Computed values

We ran DFT (r2SCAN) on an O atom (bonded to 1 In, 2 Ga and 1 Zn; 3.69 Å from the defect) at interstitial H (charge -1; as H on metal; nearest metals Ga at 1.6 Å, Ga at 2.0 Å, In at 2.6 Å, Zn at 3.5 Å and Zn at 3.5 Å) in amorphous InGaZnO4 quenched at 270 K/ps (remark: such values missed their lab check; a learned potential made the glass; usually not the lowest form at this charge) and found that its oxygen-17 quadrupolar coupling C_Q is -3.04 MHz and its ηQ is 0.36.

We ran rev-vdW-DF2 on an atomic C adlayer on Si-terminated C49-TiSi2(021) (a < c < b) (1.36 nm² cell) and found that its work function of the adsorbate-covered surface at 0.7 per nm² is 4.89 eV, its adsorbate Bader charge, averaged over the adlayer, at 0.7 adsorbates/nm² is -2.25 e, its work function of the adsorbate-covered surface at 2.2 per nm² is 4.81 eV, its adsorbate Bader charge, averaged over the adlayer, at 2.2 adsorbates/nm² is -2.25 e, its work function of the adsorbate-covered surface at 3.7 per nm² is 4.70 eV and its adsorbate Bader charge, averaged over the adlayer, at 3.7 adsorbates/nm² is -2.25 e.

When the gas-phase ligand exchange Co(acac)2 + AlH3 → CoH(acac) + AlH2(acac) (acac: acetylacetonate) is calculated with PW6B95-D3(BJ)//ωB97X-D3(BJ) (remark: not checked against measurements), the ΔH of reaction at 298 K is -69.9 kJ mol⁻¹.

When Ge (Fd-3m) with Bi on 1.85% of the Ge sites (8.1×10²⁰ cm⁻³) (periodic array of neutral dopants, at the undoped r2SCAN lattice, no spin-orbit coupling, conduction band edge taken at L) is calculated with DFT (r2SCAN) (remark: not checked against measurements), the ratio of free-electron concentration to dopant concentration is 1.